Calculated properties

| compound | functional | energy relative to the starting structure [eV] |
|---|---|---|
| Si: silicon with 1 N and 2 O added, and 2 Si removed, in charge state −1, structure ab844a | PBEsol | -0.23 |